Calculated properties

r2SCAN with HSE06 band edges gives N on O's site in monoclinic AlNbO4 [C2/m] (site 4i at 0.27 0 0.17) a unpaired electrons (charge +3) of 0.00, a unpaired electrons (charge +2) of 1, a unpaired electrons (charge +1) of 0.00 and a unpaired electrons (charge -1) of 0.00.
r2SCAN with HSE06 band edges gives the Ba(Ag) defect in Ba4AgAuO6 [Cmcm] a unpaired electrons (charge +1) of 0.00, a unpaired electrons (charge 0) of 1 and a unpaired electrons (charge -1) of 0.00.
r2SCAN with HSE06 band edges gives the H(i) defect in spinel zinc rhodium oxide a unpaired electrons (charge +1) of 0.00, a unpaired electrons (charge 0) of 1 and a unpaired electrons (charge -1) of 0.00.
r2SCAN with HSE06 band edges predicts that the Si(V) defect in zircon-type yttrium orthovanadate (remark: further charges may be stable) has a unpaired electrons (charge 0) of 1 and a unpaired electrons (charge -1) of 0.00.